Computed values

W8Cr [I4/mmm, No. 139]; DFT (PBEsol); shear elastic modulus 152 GPa; E 392 GPa
Cs3IO5 [Cmcm]; DFT (r2SCAN); shear elastic modulus 14 GPa; E 36 GPa
Ca4Mg3H14 [P-62m, No. 189]; DFT (r2SCAN); shear elastic modulus 35 GPa; E 85 GPa
Ti6Al7 [P4/m, No. 83]; DFT (r2SCAN); shear elastic modulus 81 GPa; E 197 GPa
Rb2SnTe5 [I4/mcm, No. 140]; r2SCAN+rVV10; shear elastic modulus 12 GPa; E 30 GPa
monoclinic bismuth manganite [C2/c, No. 15]; r2SCAN+U; shear elastic modulus 58 GPa; E 148 GPa
chromium titanium aluminum carbide (TiCr2AlC2) [P63/mmc, No. 194]; DFT (r2SCAN); shear elastic modulus 136 GPa; E 320 GPa [expt.: shear modulus = 133 GPa (ceramic), Young's modulus = 315 GPa (ceramic)]
Bi3InO6 [R-3, No. 148]; r2SCAN+rVV10; shear elastic modulus 32 GPa; E 85 GPa
Zr5Tl2C3 [R-3m, No. 166]; DFT (r2SCAN); shear elastic modulus 91 GPa; E 223 GPa
Hf2TiC2 [Fddd, No. 70]; r2SCAN+rVV10; shear elastic modulus 123 GPa; E 300 GPa
Ti3Pt4Sb4 [I-42m, No. 121]; DFT (r2SCAN); shear elastic modulus 50 GPa; E 134 GPa
Mg3SeS2 [Cc]; DFT (r2SCAN); shear elastic modulus 20 GPa; E 54 GPa